Computed values

1. initially clean Mo(110) after adsorption of 4.8 Cl atoms per nm², reaction Cl(g) → Cl(surface), 0.84 nm² slab cell: rev-vdW-DF2//r²SCAN+rVV10 (remark: r2SCAN+rVV10 missed its lab check) mean energy of reaction for building up this coverage from zero -4.42 eV
2. ion-pair production in the gas phase (e + BCl₃(PH₃) → PH₃⁺ + BCl₃⁻ + e): B2GP-PLYP-D3(BJ)//ωB97X-D3(BJ) (remark: not checked against measurements) thermochemical threshold at 0 K 9.49 eV
3. polar orthorhombic (Pca21) ZrO2 with Sr on 6.25% of the cation sites and compensating vacancies on 3.12% of the O sites, with the dopants filling adjacent cation planes in turn, normal to the polar phase's c axis, stress-free, Zr30Sr2O62 cell, single domain, axis 1 the long one and 3 along the polarization as counted from fluorite: DFT (LDA) (remark: not checked against measurements; functionals disagree widely) piezoelectric tensor component d33 -2.2 pm/V, film piezoelectric modulus d33,f under substrate clamping, along c -3.37 pm/V
4. an intermediate of the gas-phase ligand exchange Ir(EtCp)(chd) + AlH3 → IrH(chd) + AlH2(EtCp), singlet, with both the old and the new bonds; chd: 1,3-cyclohexadiene: PBE0-D3(BJ)//ωB97X-D3(BJ) (remark: not checked against measurements) ΔH_298 with respect to the isolated reactants -103.4 kJ mol⁻¹
5. gas-phase EI fragmentation LaOBr + e⁻ → [LaBr]⁺ + O + 2e⁻: B2GP-PLYP-D3(BJ)//ωB97X-D3(BJ) (remark: not checked against measurements) thermochemical threshold at 0 K 13.30 eV
6. gaseous Ta(NEt)Cl3⁺, doublet, cation of: trichloro(ethylimido)tantalum: ωB97X-D3(BJ) Hirshfeld charge q(Ta) 0.77 e, Hirshfeld charge on the ethylimido ligand 0.21 e, Hirshfeld q_min(Cl) -0.01 e, highest Hirshfeld charge on any Cl atom 0.02 e, Hirshfeld spin density on Ta 0.09, Hirshfeld spin population on the ethylimido ligand 0.82
7. cubic Y₂O₃, Mg_Y defect, Wyckoff 24d, CN = 6 (O), d_avg = 2.28 Å: DD-RSH-CAM (remark: this method missed its lab check) maximum stable charge state 3 e, lowest stable defect charge state -1 e
8. 2H-AlN, Cᵢ defect, net spin moment: 2 μB for charge 0, 1 μB for charge -1, metastable defect configuration for charge 0: DD-r²SCAN (remark: the spin is unsure) (0/-) acceptor level above the valence band 4.16 eV, (0/-) acceptor level below the conduction band 2.48 eV
9. amorphous multicomponent oxide with In, Ga and Zn cations in a mole ratio of 4:2:3, H atom (of a hydroxyl; nearest O at 0.967 and 2.31 Å; its O has Zn at 1.97 Å (which has 4 O), In at 2.11 Å (5 O)) at interstitial H (charge +1; as a hydroxyl; nearest metals Zn at 2.5 Å, In at 2.6 Å, Ga at 2.6 Å, In at 3.3 Å and Ga at 3.4 Å): DFT (r2SCAN) (remark: such values missed their lab check, which had only other elements; a learned potential made the glass; includes a lasting rearrangement of the glass) ²H quadrupolar coupling constant (C_Q) 0.300 MHz, EFG tensor asymmetry 0.03
10. free-standing Hf₀.₅Zr₀.₅O₂ slab (parent phase: polar orthorhombic Pca21, orientation: (111), cation layers: 5), polarization along c, Hf and Zr on alternating planes, (1×2) surface cell of 91 Å² with 1 extra F⁻ on the positive side and 1 F on O sites on the negative side: r²SCAN on r²SCAN+rVV10 geometries (remark: not checked against measurements; includes the effect of the field from its faces' net charge) slab excess energy over the bulk crystal and isolated HF and H₂O at 0 K, divided by the combined area of both faces 1.085 J m⁻², energy with respect to the bulk monoclinic (P21/c) phase and isolated HF and H₂O molecules at 0 K 362.1 meV per cation, energy change ΔE on adding charges to the faces of the bare film by uptake of HF and loss of H₂O (per pair, negative when favoured) -3.720 eV
11. antipolar orthorhombic (Pbca) HfO2 with Gd on 12.5% of the cation sites and compensating vacancies on 3.12% of the O sites, stress-free, one quasi-random Hf28Gd4O62 cell: r²SCAN+rVV10 effective coordination number (ECN) of Gd 6.7, mean bond distance of Gd to its bonded neighbours 2.314 angstrom, effective coordination number (ECN) of Hf 6.6, mean bond distance of Hf to its bonded neighbours 2.127 angstrom, effective coordination number (ECN) of O 3.4, mean bond distance of O to its bonded neighbours 2.139 angstrom
12. cubic cobalt silicide (CoSi₂) (Fm3̄m), (1 1 0) surface, fluorite-type structure, 16.9 Å slab, relaxed in the 1×1 cell, cut between atomic planes 1.88 Å apart, with Co and Si outermost on both sides, for the outermost Co atom: DFT (r2SCAN) z − z_bulk (z along the outward surface normal) 0.02 angstrom, in-plane shift Δr_∥ from the bulk lattice site 0.00 angstrom, Bader charge -0.81 e, shortest cobalt-silicon distance 2.298 angstrom
13. amorphous Si3N4 with 4.3 NH2 and 4.3 NH per nm², (ethylcyclopentadienyl)(pyrrolyl)ruthenium adsorbed on a full inhibitor layer of acetic acid (bound by AcOH + NH2* → C2H3O2* + NH3; 4.3 per nm²), 1.16 nm² cell: transition-state theory on ωB97M-V//r²SCAN+rVV10 (remark: not checked against measurements; one patch of a glass that a learned potential made; the slab has a lower form; with estimated vibrations) Arrhenius activation energy of molecular desorption at 250 °C 0.87 eV, log10 of the molecular desorption rate constant in s⁻¹ at 150 °C 7.6, log10 of the molecular desorption rate constant in s⁻¹ at 250 °C 9.6, log10 of the molecular desorption rate constant in s⁻¹ at 350 °C 10.9
14. reaction Pt(OH)(g) + e⁻ → Pt⁺(g) + OH(g) + 2e⁻: CCSD(T)//ωB97X-D3(BJ) (remark: not checked against measurements) thermochemical threshold at 0 K 11.93 eV
15. interstitial H in amorphous In-Ga-Zn oxide (In:Ga:Zn = 10:1:1), mean over O sites bonded to 2 In + 1 Ga: DFT (r2SCAN) (remark: a learned potential made the glass; not checked against measurements) relative site energy versus the average O site (q = +1) -0.05 eV
16. monoclinic indium gallium zinc oxide (InGaZnO₄) (P2/m), N_O–v_O, Ga and Zn ordered in rows, charge 0, spin 1/2, on the O site with 2 Ga and 2 Zn at a mean 1.99 Å and the O site with 2 Ga and 2 Zn at a mean 2.03 Å, about C1 symmetry, nucleus: O with 1 Ga at 1.93 Å and 3 In at 2.22 to 2.23 Å, 1.93 Å from the atom with the most spin: hybrid DFT (HSE06) (remark: this charge is never the stable one) isotropic ¹⁷O hyperfine constant A_iso -74.9 MHz, A_dip(¹⁷O) (A∥ = A_iso + 2A_dip) -9.06 MHz, ¹⁷O nuclear quadrupole coupling e²Qq/h -2.61 MHz, asymmetry parameter of the electric-field-gradient (EFG) tensor 0.23, net spin within the atom's Voronoi cell 0.069 electrons, atomic s spin population ρ_s (PAW sphere) 0.009 electrons
17. surface reaction RhH(PF₃)₂_ads → RhH(PF₃)_ads + PF₃_ads over Rh(111): r²SCAN+rVV10//rev-vdW-DF2 (remark: this method puts whole depositions too far uphill; a bond is so stretched that an adsorbate may be little more than its pieces; a ligand is bound by another atom than usual; the slab's lower magnetic state isn't used) surface reaction energy ΔE, each adsorbate in its own cell -0.29 eV
18. Si–Si bond breaking by NH₃ attack on SiH(SiH₃)₂-SiH₃ in water (cluster model for Si), 3 more waters included explicitly, 1 mol dm⁻³ etchant, proceeds directly with no adduct: ωB97M-V/C-PCM//B3LYP-D4 (remark: this method missed its lab check; the change with temperature is unreliable) decadic logarithm of the Eyring–Polanyi rate per bond in s⁻¹ at 80 °C with etchant at 1 mol dm⁻³ -11.0
19. polar orthorhombic HfO₂ whose cation sites are 6.25% La and 6.25% Y, with 3.12% of the O sites vacant to compensate, zero stress, single Hf₂₈La₂Y₂O₆₂ SQS, single domain, axis 1 ∥ long axis, axis 3 ∥ P (fluorite reference): r²SCAN+rVV10 (remark: not checked against measurements) stiffness tensor element c44 67 GPa, stiffness tensor element c55 69 GPa, stiffness tensor element c66 91 GPa
20. Y–Au pair (neutral atoms, isolated), lowest electronic state found, relative to the separated-atom limit: scalar-relativistic LDA (remark: not checked against measurements) energy relative to the separated atoms at R = 0.8 Å 666.7 eV, energy relative to the separated atoms at R = 0.9 Å 402.7 eV, energy relative to the separated atoms at R = 1 Å 246.9 eV, energy relative to the separated atoms at R = 1.1 Å 153.9 eV, energy relative to the separated atoms at R = 1.2 Å 96.92 eV, energy relative to the separated atoms at R = 1.3 Å 61.25 eV
21. Ge(100)-(2×1), with one Br on each dimer atom, etch step (*Ge)GeBr3 → *GeBr + GeBr2(g) (GeBr2 leaving; once the site has reacted with 2 Br2), 1.28 nm² cell: r²SCAN+rVV10 (remark: this method missed its lab check on barriers; includes the strain of a crowded layer; other bonds change too) effective activation energy E_a,eff (largest rise from any state to any subsequent state, desorption included) 0.38 eV
22. wurtzite AlN with Zn on 33.3% of the cation sites and Ta on 16.7% of the cation sites, stress-free, one quasi-random Al24Zn16Ta8N48 cell, uniform polarization reversal through the layered hexagonal structure: r²SCAN+rVV10 (remark: this method missed its lab check; real films switch at far lower fields) forward intrinsic coercive field (maximum-slope estimate from the switching path) 13.7 MV/cm, homogeneous-switching coercive field from the path's steepest slope, backward 16.0 MV/cm
23. an extra Sn atom in amorphous InGaZnO4, Fermi level at mid-gap: HSE06 on r²SCAN geometries (remark: not checked against measurements; a learned potential made the glass) most stable charge state 4 e
24. polar orthorhombic Hf₀.₅Zr₀.₅O₂ whose cation sites are 3.12% La and 3.12% Sc, with 1.56% of the O sites vacant to compensate, stress-free, Hf₁₅Zr₁₅LaScO₆₃ SQS supercell, one configuration: r²SCAN+rVV10 effective coordination number (ECN) of Sc 6.7, mean bond distance of Sc to its bonded neighbours 2.170 angstrom, effective coordination number (ECN) of O 3.4, mean bond distance of O to its bonded neighbours 2.138 angstrom
25. pyrite-type CuSe₂, at the r2SCAN equilibrium geometry: LAK + Boltzmann transport with a constant relaxation time (remark: the same calculation in r2SCAN missed its lab check on Hall coefficients for a constant mean free path) ordinary low-field Hall coefficient R_H at 295 K (negative for electrons) 3.62 ×10⁻¹⁰ m³/C
26. sphalerite (ZnS), v_S defect, lowest-energy structure taken separately for each charge: DFT (r2SCAN) (remark: not checked against measurements) (2+/0) transition level above the valence band 1.17 eV, pressure coefficient of the energy separation from the VBM up to the (+2/0) level -128 meV/GPa, pressure derivative of the (+2/0) level depth below the conduction-band minimum 186 meV/GPa
27. gas-phase reaction Cd(OiPr)2 → Cd(OiPr) + OiPr: PBE0-D3(BJ) (remark: not checked against measurements) bond dissociation energy at 298 K (as an enthalpy) 271.9 kJ mol⁻¹, ΔS of reaction at T = 298 K and p = 1 bar 185 J/(mol K)
28. gas-phase dissociative electron attachment e⁻ + 1-C6H12 → CH2CHCH2CH2 + C2H5⁻, parent molecule: 1-hexene: PBE0-D3(BJ)//ωB97X-D3(BJ) (remark: not checked against measurements) thermochemical threshold at 0 K 3.97 eV
29. MoO₂(NH₃)Br(ad) → MoO₂(NH₃)(ad) + Br(ad) on β-Mo₂N(001) (Mo/N-terminated): rev-vdW-DF2 (remark: this method missed its lab check; the barrier may be too low, as DFT didn't follow the whole path) activation barrier relative to the adsorbed reactant 0.31 eV
30. Al(C₂H₅)Br(ads) → Al(C₂H₅)(ads) + Br(ads) on Al-terminated γ-TiAl(110): rev-vdW-DF2 (remark: this method missed its lab check) activation barrier relative to the adsorbed reactant 0.09 eV
31. polar o-phase of Hf₀.₅Zr₀.₅O₂ (Pca2_1) with Ge substituting 6.25% of the cations and 1.56% of the O sites left vacant without charge compensation, σ = 0, Hf₁₅Zr₁₅Ge₂O₆₃ SQS (one configuration), homogeneous P reversal through Pbcm, O anions traversing the metal planes: DFT (r2SCAN) (remark: not checked against measurements) transition-state energy for polarization switching, relative to the initial polar state 158.4 meV per formula unit, energy difference between the reversed and initial states at fixed dopant positions 6.0 meV per formula unit, ½ΔP on switching, c-axis component 74.1 μC cm⁻²
32. H–Fe pair (neutral atoms, isolated), lowest-energy state found, ratio of the interatomic potential to the unscreened nuclear repulsion: scalar-relativistic r²SCAN (remark: not checked against measurements) V(r)/[Z₁Z₂e²/(4πε₀r)] at a separation of 1.2 Å -0.00351, V(r)/[Z₁Z₂e²/(4πε₀r)] at a separation of 1.3 Å -0.00637